Calculated properties

| compound | space group | case | method | remark | result |
|---|---|---|---|---|---|
| Pt(111) (clean surface) | - | C atom (bonded to 3 H and Si; one of 2 alike) of intact adsorbed SiMe2(NMe2)2, at a coverage of 0.94/nm² | PBEsol ΔSCF on r2SCAN+rVV10 geometries | not checked against measurements | C 1s CLS (reference: C bonded to 3 H and Si in gaseous BDMADMS, adsorbate-free surface WF added) 0.37 eV |
| pristine monoclinic HfO$_{2}$(001) | - | C atom (bonded to 3 H and Si; one of 3 alike) of intact adsorbed SiMe4, at a coverage of 0.95/nm² | PBEsol ΔSCF on r2SCAN+rVV10 geometries | not checked against measurements; the surface is metastable, as it has a lower form | core-level C 1s binding-energy shift (relative to C bonded to 3 H and Si in gaseous SiMe4) -0.12 eV |
| Ir(111) (clean surface) | - | C atom (in CH3; bonded to 3 H, and to Ir of the surface) of the adsorbed product of the step OMe* → O* + CH3* (earlier: OMe is adsorbed alone), at a coverage of 0.98/nm² | r2SCAN ΔSCF on r2SCAN+rVV10 geometries | not checked against measurements; the product may have lower forms | core-level C 1s binding-energy shift (relative to C bonded to 3 H and O in gaseous MeOH, after adding the adsorbate-free surface's work function) -4.47 eV; initial-state part of the C 1s shift (relative to C bonded to 3 H and O in gaseous MeOH, after adding the adsorbate-free surface's work function) -0.60 eV; final-state (screening) part of the C 1s shift (relative to C bonded to 3 H and O in gaseous MeOH, after adding the adsorbate-free surface's work function) -3.87 eV |
| bare AlN(10-10) | - | C atom (in C9H17N2Zr; bonded to H, 2 C and Zr; one of 5 alike) of reacted ZrCp(NMe2)3 (split into C9H17N2Zr (on Al and N) and C2H6N (on Al)), coverage 0.59 per nm² | r2SCAN ΔSCF on r2SCAN+rVV10 geometries | not checked against measurements; other products may be lower | ΔBE(C 1s) vs. gas-phase ZrCp(NMe2)3 C bonded to H, 2 C and Zr 0.33 eV; initial-state part of the C 1s shift (relative to C bonded to H, 2 C and Zr in gaseous ZrCp(NMe2)3) 1.34 eV; final-state (screening) part of the C 1s shift (relative to C bonded to H, 2 C and Zr in gaseous ZrCp(NMe2)3) -1.01 eV |
| bare Ta(110) | - | C atom (in C8H13Pt; bonded to 3 C) of reacted Pt(MeCp)Me3 (split into C8H13Pt (on Ta) and CH3 (on Ta)), coverage 0.81 per nm² | PBEsol ΔSCF on r2SCAN+rVV10 geometries | not checked against measurements; other products may be lower | core-level C 1s binding-energy shift (relative to C bonded to 3 C and Pt in gaseous Pt(MeCp)Me3, after adding the adsorbate-free surface's work function) -1.54 eV |
| α-cristobalite SiO2(101) with 4.9 single silanols per nm² | - | C atom (in C10H10O3Sc; bonded to H, 2 C and Sc; C-C 1.41 to 1.42 Å, C-Sc 2.45 Å; one of 5 alike) of the adsorbed product of the step O-Sc(C5H5)2* + O3 → O-Sc(C5H5)(C5H5O3)* (earlier: ScCp3 binds at O-H and loses Cp as CpH), coverage 0.61 per nm² | PBEsol ΔSCF on r2SCAN+rVV10 geometries | not checked against measurements; the product may have lower forms | core-level C 1s binding-energy shift (relative to C bonded to H, 2 C and Sc in gaseous ScCp3) 0.10 eV |
| Cu(111) (clean surface) | - | C atom (bonded to 2 C and Si) of intact adsorbed SiPh(OMe)3, at a coverage of 0.67/nm² | RPBE ΔSCF on r2SCAN+rVV10 geometries | not checked against measurements | core-level C 1s binding-energy shift (relative to C bonded to 2 C and Si in gaseous SiPh(OMe)3, after adding the adsorbate-free surface's work function) -0.76 eV |
| H-covered Ru(0001) (θ = 1 ML, fcc sites) | - | C atom (in C16H40N4Ta, which has no bond to the surface; bonded to N and 3 C) of reacted Ta(NtBu)(NEt2)3 (turned into C16H40N4Ta (with H from the slab, with no bond to the surface)), at a coverage of 0.63/nm² | RPBE ΔSCF on r2SCAN+rVV10 geometries | not checked against measurements; other products may be lower; the hole is probably overscreened in this small cell; a charge-transfer final state, so the main line may lie higher | core-level C 1s binding-energy shift (relative to C bonded to N and 3 C in gaseous Ta(NtBu)(NEt2)3, after adding the adsorbate-free surface's work function) 1.63 eV |
| 4H-silicon carbide | P6$_{3}$mc, hexagonal | Cu$_{\mathrm{Si}}$, 4H polytype, charge -3, on the Si site with 4 C at 1.89 to 1.90 Å, atom: C with 3 Si at 1.80 Å and 1 Cu at 2.04 Å, 2.0 Å from the defect | PBEsol ΔSCF on r2SCAN geometries | such values missed their lab check | C 1s XPS chemical shift vs. the equivalent site in the defect-free crystal -2.27 eV; ΔE$_{B}$(C 1s) relative to the perfect-crystal C site average -2.24 eV |
| W(110) (clean surface) | - | C atom (bonded to H and 2 C; one of 2 alike) of intact adsorbed MgCp2, at a coverage of 0.88/nm² | RPBE ΔSCF on r2SCAN+rVV10 geometries | not checked against measurements; partly dissociated, with a bond stretched by over 18% | core-level C 1s binding-energy shift (relative to C bonded to H, 2 C and Mg in gaseous MgCp2, after adding the adsorbate-free surface's work function) -0.94 eV |
| TiN(111) slab capped by a complete layer of NH in place of the next N plane | - | C atom (in C4H12NSi; bonded to 3 H and C; one of 2 alike) of the adsorbed product of the step N-H* + SiH2(NEt2)2 → N-SiH2(NEt2)* + HNEt2, at a coverage of 1.08/nm² | PBEsol ΔSCF on r2SCAN+rVV10 geometries | not checked against measurements; an idealized termination; the product may have lower forms; the hole is probably overscreened in this small cell; a charge-transfer final state, so the main line may lie higher | core-level C 1s binding-energy shift (relative to C bonded to 3 H and C in gaseous SiH2(NEt2)2, after adding the adsorbate-free surface's work function) -1.40 eV |
| Mo(110) (clean surface) | - | C atom (in C4H11NSi; bonded to 2 H and C, and to 3 Mo of the surface) of reacted SiH3(NEt2) (split into C4H11NSi (on Mo) and 2 × H (on Mo)), at a coverage of 0.89/nm² | r2SCAN ΔSCF on r2SCAN+rVV10 geometries | not checked against measurements; other products may be lower | core-level C 1s binding-energy shift (relative to C bonded to 3 H and C in gaseous SiH3(NEt2), after adding the adsorbate-free surface's work function) -1.36 eV; initial-state part of the C 1s shift (relative to C bonded to 3 H and C in gaseous SiH3(NEt2), after adding the adsorbate-free surface's work function) 2.21 eV; final-state (screening) part of the C 1s shift (relative to C bonded to 3 H and C in gaseous SiH3(NEt2), after adding the adsorbate-free surface's work function) -3.57 eV |
| hydroxyl-covered monoclinic ZrO$_{2}$(-111) with a bridging OH density of 4.5 × 10¹⁴ cm⁻² | - | C atom (bonded to 2 O and C) of intact adsorbed tBuCOOH, at a coverage of 0.75/nm² | PBEsol ΔSCF on r2SCAN+rVV10 geometries | not checked against measurements; at best metastable, as a reacted form is lower; less sure, as electrons probably drifted into a level that the hole pulls down | core-level C 1s binding-energy shift (relative to C bonded to 2 O and C in gaseous tBuCOOH) -0.93 eV |
| bare C54-TiSi2(001) | - | C atom (bonded to 2 F and 2 C; one of 4 alike) of intact adsorbed octafluorocyclobutane, coverage 0.64 per nm² | PBEsol ΔSCF on r2SCAN+rVV10 geometries | not checked against measurements; the thin slab distorts; the surface is metastable, as it has a lower form; at best metastable, as a reacted form is lower | core-level C 1s binding-energy shift (relative to C bonded to 2 F and 2 C in gaseous C4F8, after adding the adsorbate-free surface's work function) -2.58 eV |
| OH-terminated bixbyite In$_{2}$O$_{3}$(111) with a bridging OH density of 3.4 nm⁻² | - | C atom (in C5H7O2; bonded to O and 2 C; one of 2 alike) of reacted acetylacetone (enol) (split into C5H7O2 (on In) and H (on O)), at a coverage of 0.56/nm² | r2SCAN ΔSCF on r2SCAN+rVV10 geometries | not checked against measurements; other products may be lower; less sure, as electrons probably drifted into a level that the hole pulls down | C 1s binding energy shift referenced to the C bonded to O and 2 C in gas-phase Hacac, C-O bond length 1.25 Å, C-C bond lengths 1.43 to 1.50 Å -1.51 eV; final-state (screening) part of the C 1s shift (relative to C bonded to O and 2 C in gaseous Hacac, C-O 1.25 Å, C-C 1.43 to 1.50 Å) -1.45 eV |
| amorphous Al$_{2}$O$_{3}$ bearing 7.2 OH groups per square nanometer | - | C atom (in a molecule with no bond to the surface; bonded to 2 F and C; one of 2 alike) of intact adsorbed hexafluorobutadiene, at a coverage of 0.90/nm² | PBEsol ΔSCF on r2SCAN+rVV10 geometries | not checked against measurements; one small patch, and a learned potential made the glass; the surface is metastable, as it has a lower form | ΔBE(C 1s) vs. C bonded to 2 F and C in C$_{4}$F$_{6}$(g) -1.01 eV |
| clean wurtzite ZnO(10-10) | - | C atom (in CH3; bonded to 3 H, and to Zn of the surface; one of 2 alike) of the adsorbed product of the step AlMe2* → AlMe* + Me* (earlier: AlMe3 monomer dissociates at its bond to Me), at a coverage of 0.75/nm² | PBEsol ΔSCF on r2SCAN+rVV10 geometries | not checked against measurements; the product may have lower forms | C 1s core-level shift with respect to C bound to 3 H and Al in gaseous TMA -1.65 eV |
| clean Cu$_{2}$O(111) surface | - | C atom (in C2H5; bonded to 3 H and C) of reacted ZnEt2 (split into C2H5Zn (on Cu and O) and C2H5O (with O from the slab, with no bond to the surface)), at a coverage of 0.81/nm² | PBEsol ΔSCF on r2SCAN+rVV10 geometries | not checked against measurements; another termination may be more stable; the surface is metastable, as it has a lower form; includes a rearrangement of the slab; other products may be lower | C 1s binding energy shift vs. C bonded to 3 H and C in gas-phase DEZ -0.03 eV |
| Si(100)-(2×1), with one Cl on each dimer atom | - | C atom (in C2H2; bonded to H and C, and to Si of the surface) of reacted C2H2 (turned into C2H2Cl (with Cl from the slab, on Si)), coverage 0.85 per nm² | r2SCAN ΔSCF on r2SCAN+rVV10 geometries | not checked against measurements; other products may be lower | C 1s binding energy shift relative to the C atom bonded to H and C in gas-phase C$_{2}$H$_{2}$ -2.21 eV; ΔBE_i(C 1s) vs. gas-phase C$_{2}$H$_{2}$, C bonded to H and C 0.79 eV; final-state contribution to the C 1s core-level shift vs. gas-phase C$_{2}$H$_{2}$ C bonded to H and C -3.00 eV |
| amorphous Si$_{3}$N$_{4}$ (NH$_{2}$: 4.3 nm⁻², NH: 4.3 nm⁻²) | - | C atom (in a molecule with no bond to the surface; bonded to 3 F and C; one of 2 alike) of intact adsorbed hexafluoroacetylacetone (enol), at a coverage of 0.86/nm² | PBEsol ΔSCF on r2SCAN+rVV10 geometries | not checked against measurements; one small patch, and a learned potential made the glass; the surface is metastable, as it has a lower form; at best metastable, as a reacted form is lower; less sure, as electrons probably drifted into a level that the hole pulls down | core-level C 1s binding-energy shift relative to C bonded to 3 F and C in gaseous Hhfac, a mean over 2 such atoms -2.09 eV |
| hydroxylated anatase TiO2(001), with 4.7 terminal OH per nm² | - | C atom (in C7H18NSi, which has no bond to the surface; bonded to 2 H and 2 C; one of 2 alike) of reacted trimethyl(pyrrolidino)silane (turned into C7H18NSi (with H from the slab, with no bond to the surface)), coverage 0.78 per nm² | r2SCAN ΔSCF on r2SCAN+rVV10 geometries | not checked against measurements; the real surface's full reconstruction is left out; other products may be lower | core-level C 1s binding-energy shift (relative to C bonded to 2 H and 2 C in gaseous SiMe3(NC4H8)) 0.53 eV; initial-state part of the C 1s shift (relative to C bonded to 2 H and 2 C in gaseous SiMe3(NC4H8)) 1.54 eV; final-state (screening) part of the C 1s shift (relative to C bonded to 2 H and 2 C in gaseous SiMe3(NC4H8)) -1.01 eV |
| distorted form of the adsorbate-free c-TaN(100) surface | - | C atom (bonded to 2 H, C and Ga, and to Ta of the surface) of intact adsorbed GaEt3, at a coverage of 0.65/nm² | r2SCAN ΔSCF on r2SCAN+rVV10 geometries | not checked against measurements; the thin slab distorts; the surface is metastable, as it has a lower form; the slab is probably too thin, so it may be 0.4 eV off | core-level C 1s binding-energy shift (relative to C bonded to 2 H, C and Ga in gaseous GaEt3, after adding the adsorbate-free surface's work function) -1.61 eV; initial-state part of the C 1s shift (relative to C bonded to 2 H, C and Ga in gaseous GaEt3, after adding the adsorbate-free surface's work function) 0.54 eV; final-state (screening) part of the C 1s shift (relative to C bonded to 2 H, C and Ga in gaseous GaEt3, after adding the adsorbate-free surface's work function) -2.15 eV |
| Pd(111) (clean surface) | - | C atom (in C6H18N3Si; bonded to 3 H and N; 3.3 Å above the adsorbate-free surface's top heavy atom) of reacted SiH(NMe2)3 (split into C6H18N3Si (on Pd) and H (on Pd)), at a coverage of 0.95/nm² | PBEsol ΔSCF on r2SCAN+rVV10 geometries | not checked against measurements; other products may be lower | work-function-corrected C 1s BE shift (adsorbate-free surface Φ added) relative to C coordinated to 3 H and one N in tris(dimethylamino)silane (TDMAS) vapor -0.58 eV |
| SiO$_{2}$/4H-SiC (polar faces) | - | C atom (bonded to 4 Si at 1.86 to 1.91 Å; 3.1 Å from the defect's centre; 3.8 Å into the 4H-SiC from the interface at the Si face (0001) of 4H-SiC) at a C vacancy (charge +2; 6.4 Å into the 4H-SiC from the interface at the Si face (0001) of 4H-SiC) in a stack | PBEsol ΔSCF on HSE06 geometries | atoms' shifts narrowly missed their lab check; one small model of the interface | C 1s core-level shift (CLS) referenced to the same atom in the defect-free cell 0.84 eV; C 1s chemical shift due to initial-state effects, relative to the same atom in the defect-free system 0.99 eV; C 1s ΔBE, final-state part (with defect minus without, same atom) -0.15 eV |
| clean Ge(100)-p(2×2) surface with asymmetric dimers | - | C atom (in C2H6N; bonded to 3 H and N; one of 2 alike) of the adsorbed product of the step ZrCp(NMe2)3 → Zr(C5H5)(NMe2)2* + NMe2*, at a coverage of 0.78/nm² | r2SCAN ΔSCF on r2SCAN+rVV10 geometries | not checked against measurements; the product may have lower forms | C 1s CLS w.r.t. C coordinated to 3 H and 1 N in the free CpZr(NMe2)3 molecule -0.87 eV; initial-state part of the C 1s shift (relative to C bonded to 3 H and N in gaseous ZrCp(NMe2)3) 0.77 eV; final-state C 1s core-level shift contribution relative to the C bonded to 3 H and N in free ZrCp(NMe2)3 molecules -1.64 eV |